Calculated properties

Crystal & Space group & Case & Method & Remark & Result \\
\hline
tetragonal molybdenum disilicide & No. 139 & Pt diffusion by exchange with a vacancy, occupying the Mo lattice site, associated with a missing Mo atom & DFT-r2SCAN & - & Bader charge of Pt (in the lowest state) -1.23 e; magnetic moment of Pt (in the lowest state) 0.0 μB; relaxation volume (in the lowest state) -1.2 Å³; shortest Pt-Si distance (in the lowest state) 2.57 Å; shortest Pt-Mo distance (in the lowest state) 3.12 Å \\
substitutional Pt on the Ti site in amorphous TiN & - & mean value over the sites sampled & DFT-r2SCAN & a learned potential made the glass & Bader charge of Pt -0.28 e; Bader volume of Pt 19.9 Å³; magnetic moment of Pt 0.0 μB; distance from Pt to its nearest atom 2.01 Å \\
clean Pt(111) & - & surface Pt atom (bonded to 9 Pt, and to Ru of the adsorbate; level with the adsorbate-free surface's top heavy atom) beside the adsorbed product of the step Ru(dmbd)(CO)3 → C9H9O3Ru* + H* (Ru(dmbd)(CO)3 dissociates at a C-H bond of one of the diene's methyls; dmbd = 2,3-dimethylbutadiene), 0.94 nm⁻² coverage & r2SCAN on r2SCAN+rVV10 geometries & the program warned about the relaxation's electronic state; the product may have lower forms & Bader charge of Pt (ground state) -0.13 e; Bader charge of Pt (with the core hole, counting its charge) -0.06 e \\
Pt adatom on free-standing DV-graphene with 4 rim C atoms exchanged for N & - & where the atom settles on the sheet & r2SCAN+rVV10 & - & Bader charge of Pt 0.86 e; Hirshfeld moment of Pt 0.00 μB; net spin moment 0 μB; shortest Pt-N distance 1.95 Å \\